DFT results

With DFT-HSE06, we obtain for a thin film exposing the (110) face of Pt8V (~12 Å thick, outermost Pt replaced by Au) a density of electronic states g(E) within roughly 0.2 eV on either side of the Fermi level of 0.459 states/eV per atom.
With SCAN+rVV10, we obtain for the (100) surface of BaRu2O6 in Pbam (9.0 Å film) a density of electronic states g(E) within roughly 0.2 eV on either side of the Fermi level of 0.493 states/eV per atom.
Calculations on a tetragonal Co4Ge4ScSn2(100) slab in I-42m (9.7 Å thin film) with DFT-HSE06 yield a density of electronic states g(E) within roughly 0.2 eV on either side of the Fermi level of 0.200 states/eV per atom.
With DFT-PBEsol, we obtain for the (110) surface of SrLaAgIn in F-43m (11.0 Å film) a density of electronic states g(E) within roughly 0.2 eV on either side of the Fermi level of 0.743 states/eV per atom.
Calculations on a thin film exposing the (100) face of MnNSiY (roughly 7 angstroms thick, using the ordered phase's crystallographic axes, outermost manganese atoms replaced by cobalt) with DFT-HSE06 yield a density of electronic states g(E) within roughly 0.2 eV on either side of the Fermi level of 0.215 states/eV per atom, a spin polarization P close to the Fermi level of 52.10 % and a largest on-site spin moment of 3.135 Bohr magnetons.
Calculations on a trigonal IrPdRh(10-10) slab in P-3m1 (7.0 Å thin film) with r2SCAN+SOC yield a density of electronic states g(E) within roughly 0.2 eV on either side of the Fermi level of 1.411 states/eV per atom.
Calculations on tetragonal InNi8 in I4/mmm with DFT-PBEsol yield a density of electronic states g(E) within roughly 0.2 eV on either side of the Fermi level of 1.578 states/eV per atom, a spin polarization P close to the Fermi level of -67.80 % and a largest on-site spin moment of 0.492 Bohr magnetons.
With DFT-HSE06, we obtain for the (100) surface of CaFeCoC2 in I-4m2 (5.1 Å film) a density of electronic states g(E) within roughly 0.2 eV on either side of the Fermi level of 0.238 states/eV per atom.
Calculations on a tetragonal CuTaZn2(110) slab in P4mm (5.9 Å thin film) with mBEEF yield a density of electronic states g(E) within roughly 0.2 eV on either side of the Fermi level of 0.430 states/eV per atom.
Calculations on the (110) surface of Ti2CrCo in P4/mmm (6.3 Å film) with DFT-r2SCAN (remark: doubtful) yield a density of electronic states g(E) within roughly 0.2 eV on either side of the Fermi level of 0.902 states/eV per atom, a spin polarization P close to the Fermi level of -20.93 % and a largest on-site spin moment of 3.150 Bohr magnetons.
Calculations on a monoclinic Na2Ni2S4Ti(010) slab in C2/m (7.0 Å thin film) with DFT-PBEsol yield a density of electronic states g(E) within roughly 0.2 eV on either side of the Fermi level of 0.852 states/eV per atom.
With DFT-PBEsol, we obtain for a tetragonal Sb2SiV4(101) slab in I4/mcm (10.5 Å thin film) a density of electronic states g(E) within roughly 0.2 eV on either side of the Fermi level of 0.945 states/eV per atom.
With WC, we obtain for cubic Al2FeMn in Fm-3m a density of electronic states g(E) within roughly 0.2 eV on either side of the Fermi level of 1.152 states/eV per atom, a ⟨v_F⟩ of 2.207 10⁵ m/s, a spin polarization P close to the Fermi level of -83.55 % and a largest on-site spin moment of 2.089 Bohr magnetons.
Calculations on a thin film exposing the (101) face of CaPt5Y4 (thickness ≈ 10 Å, indexed as {510} in the underlying cubic cell, Pd substituted for the outermost Pt) with BLYP yield a density of electronic states g(E) within roughly 0.2 eV on either side of the Fermi level of 0.568 states/eV per atom.
Calculations on rhombohedral AgSb2Te4 in R-3m with DFT-r2SCAN yield a density of electronic states g(E) within roughly 0.2 eV on either side of the Fermi level of 0.413 states/eV per atom.
Calculations on a hexagonal Au2Nb(10-10) slab in P6/mmm (16.0 Å thin film) with DFT-HSE06 yield a density of electronic states g(E) within roughly 0.2 eV on either side of the Fermi level of 0.457 states/eV per atom.
Calculations on a tetragonal AgAuHfZr(110) slab in P4mm (4.9 Å thin film) with DFT-PBEsol yield a density of electronic states g(E) within roughly 0.2 eV on either side of the Fermi level of 1.018 states/eV per atom.
Calculations on the (110) surface of CrAs2 in C2/m (8.8 Å film) with DFT-r2SCAN (remark: doubtful) yield a density of electronic states g(E) within roughly 0.2 eV on either side of the Fermi level of 0.798 states/eV per atom.
With DFT-PBEsol, we obtain for tetragonal Co2HoSi2 in I4/mmm (remark: doubtful) a density of electronic states g(E) within roughly 0.2 eV on either side of the Fermi level of 1.244 states/eV per atom and a spin polarization P close to the Fermi level of -57.04 %.
Calculations on an orthorhombic Ag5BaZn2(010) slab in Immm (11.4 Å thin film) with N12 (remark: doubtful) yield a density of electronic states g(E) within roughly 0.2 eV on either side of the Fermi level of 0.411 states/eV per atom.
With DFT-HSE06, we obtain for cubic CrMoNbTa in F-43m a density of electronic states g(E) within roughly 0.2 eV on either side of the Fermi level of 0.629 states/eV per atom and a ⟨v_F⟩ of 7.072 10⁵ m/s.
With TASK, we obtain for a trigonal C2Hf2NZr(10-10) slab in P-3m1 (5.6 Å thin film) a density of electronic states g(E) within roughly 0.2 eV on either side of the Fermi level of 0.538 states/eV per atom.
With r2SCAN+rVV10, we obtain for an orthorhombic AsGa2InN2(010) slab in Imm2 (5.4 Å thin film) a density of electronic states g(E) within roughly 0.2 eV on either side of the Fermi level of 0.192 states/eV per atom.
Calculations on an orthorhombic Co3W(100) slab in Pmmn (4.0 Å thin film) with DFT-HSE06 yield a density of electronic states g(E) within roughly 0.2 eV on either side of the Fermi level of 0.432 states/eV per atom, a spin polarization P close to the Fermi level of 21.51 % and a largest on-site spin moment of 1.750 Bohr magnetons.
With DFT-PBEsol, we obtain for an orthorhombic CoNi5Zn6(010) slab in Cmmm (17.4 Å thin film) a density of electronic states g(E) within roughly 0.2 eV on either side of the Fermi level of 0.511 states/eV per atom.
Calculations on a tetragonal CrSi(110) slab in P4/nmm (10.6 Å thin film) with DFT (LDA) yield a density of electronic states g(E) within roughly 0.2 eV on either side of the Fermi level of 0.610 states/eV per atom.
With HISS+SOC, we obtain for the (110) surface of Ta4NbW in P4/mmm (4.6 Å film) (remark: doubtful) a density of electronic states g(E) within roughly 0.2 eV on either side of the Fermi level of 0.970 states/eV per atom.
Calculations on a trigonal NiRu(11-20) slab in P3m1 (3.9 Å thin film) with DFT-r2SCAN yield a density of electronic states g(E) within roughly 0.2 eV on either side of the Fermi level of 1.014 states/eV per atom, a spin polarization P close to the Fermi level of -20.93 % and a largest on-site spin moment of 1.317 Bohr magnetons.
Calculations on tetragonal Mo2NbW3 in P4/mmm with WC yield a density of electronic states g(E) within roughly 0.2 eV on either side of the Fermi level of 0.480 states/eV per atom.
Calculations on the (100) surface of La3GeN in P4/mbm (3.5 Å film) with DFT-PBEsol yield a density of electronic states g(E) within roughly 0.2 eV on either side of the Fermi level of 1.570 states/eV per atom.
Calculations on tetragonal GeInMg2Sr in I4mm with r2SCAN+SOC yield a density of electronic states g(E) within roughly 0.2 eV on either side of the Fermi level of 0.242 states/eV per atom.
With HISS, we obtain for a trigonal AuIn2NiPd(11-20) slab in P3m1 (4.3 Å thin film) (remark: doubtful) a density of electronic states g(E) within roughly 0.2 eV on either side of the Fermi level of 0.399 states/eV per atom.